{"formula": "excess Tl atom dissolved in porous OSG (SiCOH) at two methyl groups per three Si", "case": "charge +1, mean over cells", "xc": "r2SCAN+rVV10 on r2SCAN geometries", "remark": "not checked against measurements; the glass is a bond-switching model; a saddle is unconfirmed", "barrier to diffuse 10 Å from its lowest-energy site [eV]": 0.51}
{"formula": "cubic intermetallic CuBe", "sg": "Pm-3m", "case": "(100) cleavage, cut between atomic planes 1.34 Å apart, with Cu outermost on one side and Be on the other", "xc": "r²SCAN", "broken-bond density [per nm²]": 84.1, "longitudinal elastic constant normal to the plane [GPa]": 210}
{"formula": "GaN (space group P63mc) doped with 2.7×10²¹ cm⁻³ Hg (6.25% of the Ga sublattice)", "case": "periodic array of neutral dopants, at the undoped r2SCAN lattice, no spin-orbit coupling", "xc": "HSE06 on r2SCAN geometries", "remark": "not checked against measurements; the valence band edge is ill-defined", "ΔE on doping, lowest split VBM level (minority spin) [eV]": -0.169, "lowest Ev sublevel spectral weight (minority spin) [%]": 68, "ΔE_VBM (doped − undoped, 2nd-lowest sublevel, minority spin) [eV]": 1.385, "share of the valence-band-edge spectral weight in its second-lowest split component (minority spin) [%]": 22}
{"formula": "amorphous indium-gallium oxide (2:1 In:Ga)", "case": "O atom (neighbours In at 2.11 Å (which has 5 O), In at 2.12 Å (6 O), In at 2.29 Å (5 O), In at 2.57 Å (6 O); 2.57 Å from the defect) at an O vacancy (charge 0; the missing O was bonded to 3 In; nearest metals In at 1.6 Å, In at 1.9 Å, In at 2.3 Å, In at 3.3 Å and In at 3.5 Å)", "xc": "r²SCAN", "remark": "not checked against measurements; a learned potential made the glass; with the core hole its sign may differ", "ΔEB(O 1s, initial state) with respect to the pristine-film O average [eV]": 0.43, "initial-state O 1s core-level shift (CLS) from the same atom's binding energy in the pristine structure [eV]": 0.37}
{"formula": "4H-carborundum", "case": "aluminum–silicon defect pair (Al_Si–Si_C), in its lowest form at each charge", "xc": "DD-r2SCAN", "remark": "not checked against measurements", "relaxation volume in charge state 0 [Å3]": 17.0, "slope of the defect formation energy versus biaxial strain in the (001) plane (tensile positive) for charge state 0 [meV/%]": -588, "formation energy change per unit tensile strain under [100] uniaxial stress, defect charge 0 [meV/%]": -234}
{"formula": "Zr2Al2O7 with an amorphous structure", "case": "one N2 molecule, at one cell's bottleneck, in a ring of 3 Al, 2 Zr and 5 O atoms, centred 1.27 Å from the nearest atom of the undisturbed glass, closest contact N to O 2.07 Å", "xc": "rev-vdW-DF2 on r2SCAN+rVV10 geometries", "remark": "not checked against measurements; a learned potential made the glass; bonds of the glass change; for the intact gas, which may also react with the glass; the gas is partly an ion, which semilocal DFT favours; one of the path's saddles is unconfirmed, so the barrier may be too low; a lower path may be missing", "percolation barrier for permeation through the glass, measured from the free gas [eV]": 5.00, "migration barrier from the lowest-energy site to the highest saddle point on the most favorable path through the glass [eV]": 2.35}
{"formula": "hexagonal lanthanum(III) oxide", "case": "nitrogen–nitrogen defect pair (N_O–N_O), charge +1, spin 1/2, on the O site with 6 La at a mean 2.73 Å and the O site with 4 La at a mean 2.39 Å, about Cs symmetry, nucleus: La with 6 O at 2.33 to 2.73 Å and 1 N at 2.91 Å, 2.91 Å from the atom with the most spin, mean of 2 alike", "xc": "DD-PBE0 on HSE06 geometries", "remark": "this charge is never the stable one; the isotropic part lacks core polarization", "¹³⁹La isotropic hyperfine coupling constant [MHz]": -1.29, "anisotropic ¹³⁹La hyperfine coupling constant b (A∥ = a + 2b) [MHz]": 2.55}
{"formula": "Se-site-doped ZnSe (F-43m) with 6.9×10²⁰ I atoms per cm³ (3.12% of that sublattice)", "case": "periodic array of neutral dopants, at the undoped r2SCAN lattice, no spin-orbit coupling", "xc": "r²SCAN", "remark": "the same calculation in HSE06 missed its lab check", "calculated ΔEg (undoped host, same electron density, jellium background) [eV]": -0.016}
{"formula": "a Ge dangling bond (backed by two Si and one Ge) near the interface of SiO2 on relaxed Si0.5Ge0.5(001)", "case": "0.5 Å into the Si0.5Ge0.5 from interface 2, total charge 0, reaction: Ge-H + HF → Ge-F + H2", "xc": "HISS + transition-state theory with a kT/h prefactor", "remark": "one path at one site in one model; not checked against measurements", "order of magnitude, log10(k/s⁻¹), of the forward rate with zero-point vibrational energy correction at 125 °C": -7.0, "order of magnitude, log10(k/s⁻¹), of the forward rate with zero-point vibrational energy correction at 400 °C": 1.4}
{"formula": "amorphous gallium-zinc oxide (5:1 Ga:Zn)", "case": "O atom (bonded to 2 Ga and 1 Zn; 3.95 Å from the defect) at interstitial H (charge -1; as H on metal; nearest metals Ga at 1.5 Å, Zn at 2.1 Å, Ga at 2.5 Å, Ga at 2.8 Å and Ga at 2.9 Å)", "xc": "r²SCAN", "remark": "not checked against measurements; a learned potential made the glass; usually not the lowest form at this charge; without the cell's charged background, about 0.2 eV higher per unit of positive charge; with the core hole its sign may differ", "ΔEB(O 1s, initial state) with respect to the pristine-film O average [eV]": -0.39, "initial-state O 1s core-level shift (CLS) from the same atom's binding energy in the pristine structure [eV]": 0.02}
{"formula": "N_O with added H near the a-SiO2/a-InGaZnO4 interface", "case": "1.3 Å into the amorphous SiO2 from interface 1", "xc": "r²SCAN", "remark": "one site in one model; not checked against measurements", "passivation reaction energy referenced to H2 molecules, with the Fermi level at mid-gap of amorphous InGaZnO4 (negative = exothermic) [eV]": -2.56}
{"formula": "amorphous HfO2 surface with OH at an areal density of 6.7 nm⁻²", "case": "Cl atom (in Cl2Hf; bonded to Hf, and to Hf of the surface) of the adsorbed product of the step O-H* + O-HfCl3* → (O)2HfCl2* + HCl (earlier: HfCl4 binds at O-H and loses Cl as HCl), coverage 0.84 per nm²", "xc": "PBEsol ΔSCF on r2SCAN+rVV10 geometries", "remark": "its lab check passed, but had no case like this; one small patch, and a learned potential made the glass; the product may have lower forms", "binding energy Eb of the chlorine 2p3/2 level with respect to the vacuum level of the surface without adsorbates (calibrated to one measured line) [eV]": 203.16}
{"formula": "OH-terminated α-cristobalite SiO2(101) with 4.9 single Si-OH groups per nm²", "case": "band of the torsion of OH bonded to Si (2 modes per cell) at the reacting site before the step O-HfCl3* + glycol → O-HfCl2(OCH2CH2OH)* + HCl (earlier: HfCl4 binds at O-H and loses Cl as HCl), 1.6 nm² cell", "xc": "r2SCAN+rVV10", "remark": "such values missed their lab check in r2SCAN+rVV10; less sure, as it couples to atoms that were held", "mean harmonic wavenumber weighted by IR intensity [cm⁻¹]": 497, "harmonic freq. (deuterated, H → D) [cm⁻¹]": 361}
{"formula": "tetragonal niobium nitride (Nb4N3)", "sg": "I4/mmm", "case": "interstitial germanium diffusion", "xc": "PBEsol on r2SCAN geometries", "remark": "not checked against measurements; a lower path may be missing", "in-plane migration barrier, (001) plane [eV]": 4.05, "upper limit on the migration energy for diffusion in all three dimensions [eV]": 6.18, "formation energy of the highest transition state for Ge migration, referenced to bulk Ge [eV]": 7.44}
{"formula": "amorphous InGaZnO4 of low density (4.75 g/cm³)", "case": "Ga atom (neighbours O at 1.81, 1.86, 1.87 and 1.89 Å; nearest metal Zn at 2.94 Å; 4.55 Å from the defect) at an O vacancy holding one H (charge 0; as H on metal; the missing O was bonded to 2 In and 1 Zn; nearest metals In at 2.1 Å, Zn at 2.5 Å, In at 2.5 Å, Zn at 2.6 Å and Zn at 3.7 Å)", "xc": "LAK on r2SCAN geometries", "remark": "not checked against measurements; a learned potential made the glass; the isotropic part lacks core polarization; this form is never the stable one in HSE06", "isotropic component of the ⁶⁹Ga hyperfine coupling tensor [MHz]": 78.2, "smallest-magnitude principal value of the ⁶⁹Ga hyperfine tensor [MHz]": 73.7, "intermediate-magnitude principal component of the gallium-69 hyperfine interaction [MHz]": 74.1, "largest-magnitude principal value of the ⁶⁹Ga hyperfine tensor [MHz]": 86.9}
{"formula": "ZnTe", "sg": "F-43m", "case": "vacancy of Zn, net spin 0 μB at charge 0 and 1 μB at charge -1", "xc": "HISS + one-dimensional multiphonon theory with HSE06 coupling", "remark": "the spin is unsure; one vibration describes it poorly; other routes probably dominate; such values missed their lab check badly, and real capture can be far faster", "direct NMP electron capture cross section, 300 K, charge state 0 [cm²]": 7.7e-20}
{"formula": "missing O atom near the interface of SiO2 on a relaxed Si0.25Ge0.75(001) substrate", "case": "0.1 Å into the Si0.25Ge0.75 from interface 1, total charge 0, reaction: Si-Si + H2 → Si-H + H-Si", "xc": "r2SCAN+rVV10", "remark": "one path at one site in one model; may include a change elsewhere in the stack; the reactants have a lower arrangement; not checked against measurements", "initial-state energy relative to the isolated neutral site and gas-phase H2 [eV]": 0.04}
{"formula": "amorphous Si3N4 with surface concentrations [F] = 4.3 nm⁻² and [NH] = 4.3 nm⁻²", "case": "etch step (*N)2(*NH)SiF + HF(g) + H2O(g) → (*N)2SiF2···*NH2 + H2O(g) (HF adding across the Si-N back bond (to *NH), with H2O as the proton's relay), at the Si that starts bonded to F at 1.59, N at 1.69, N at 1.80 and N at 1.84 Å, 1.16 nm² cell", "xc": "r2SCAN+rVV10", "remark": "one patch of a glass that a learned potential made; one site of one small amorphous model; the surface is metastable, as it has a lower form", "energy of the highest occupied state of the initial slab, referenced to vacuum [eV]": -6.24, "energy of the lowest unoccupied state of the initial slab, referenced to vacuum [eV]": -2.20}
{"formula": "clean GaAs(001)-c(4×4)β, strained by +3.0% in its plane", "case": "neutral Zn atom on Ga's site, 1.35 nm² cell", "xc": "r2SCAN+rVV10", "remark": "this method missed its lab check; a carrier lies partly on the slab's underside; may include the trapping of the dopant's carrier", "E_seg (atomic layer 9 → 3, negative = favorable) [eV]": -0.35, "segregation energy, atomic layer 9 → atomic layer 5 (negative values favor segregation) [eV]": -0.10, "layer-9-to-layer-7 segregation energy, counting atomic layers (negative means favourable) [eV]": -0.04}
{"formula": "reaction Ni(EtCp)2* → Ni(cyclo[C(CHCH3)CHCHCHCH])(EtCp)* + H* on Ni/Si-terminated NiSi(111) precovered with 5.2 Cl per nm²", "case": "1.54 nm² cell", "xc": "optB88-vdW//rev-vdW-DF2", "remark": "the same calculation in rev-vdW-DF2 missed its lab check on clean surfaces' barriers; the layer rearranges into a higher form than its reference, and a lower one may exist; the search may have missed a lower arrangement of the layer", "ETS − EIS, with the adsorbed reactant as initial state [eV]": 0.81, "ΔEa,app (covered − clean), with gas-phase reference states [eV]": 0.52}
{"formula": "amorphous gallium-zinc oxide (1:1 Ga:Zn)", "case": "O atom (bonded to 2 Ga and 1 Zn at 1.84 to 1.98 Å), defect-free, quenched sample 3", "xc": "r²SCAN", "remark": "such values missed their lab check; a learned potential made the glass", "electric quadrupole coupling constant C_Q of the O-17 nucleus [MHz]": 4.36, "asymmetry parameter of the nuclear quadrupole interaction": 0.52}
{"formula": "a CuInP2S6-type monolayer of CuBiP2Se6 at the transition state of uniform reversal with its dipole like the polar form's", "case": "the polar form is taken with its dipole pointing up, in an applied vertical field D/ε0, positive upward, atoms held fixed", "xc": "LDA", "remark": "not checked against measurements", "energy relative to its polar form at -2 V/nm [meV per 10-atom cell]": 30.64, "energy relative to its polar form at -1 V/nm [meV per 10-atom cell]": 33.58, "energy relative to its polar form at -0.4 V/nm [meV per 10-atom cell]": 35.39, "energy relative to its polar form at 0 V/nm [meV per 10-atom cell]": 36.61, "energy relative to its polar form at 0.4 V/nm [meV per 10-atom cell]": 37.84, "energy relative to its polar form at 1 V/nm [meV per 10-atom cell]": 39.73}
{"formula": "polar Pca2_1 Hf0.5Zr0.5O2(001) slab between the O faces of two RuO2(100) electrodes shorted together", "case": "8 cation planes thick, ordered alloy, rutile RuO2 strained to fit the film, abrupt single-domain model, polarization counted from cubic fluorite, with 1/2 H added for each outermost cation at its top interface, polarized away from the top interface, at the interface that the polarization points toward", "xc": "r2SCAN+rVV10", "remark": "not checked against measurements; the film reconstructed here", "N_contacts/A for Zr(film)–Ru(electrode) [per nm²]": 7.6, "minimum d(Zr–Ru) across the interface (film Zr, electrode Ru) [Å]": 2.93, "average Zr(film)–Ru(electrode) contact distance [Å]": 3.22}
{"formula": "hexagonal Hf (hafnium metal)", "sg": "P63/mmc", "case": "interstitial silicon diffusion", "xc": "PBEsol on r2SCAN geometries", "remark": "not checked against measurements; activation energies built on it missed their lab check", "in-plane migration barrier, (001) plane [eV]": 0.83, "3D migration barrier [eV]": 1.24}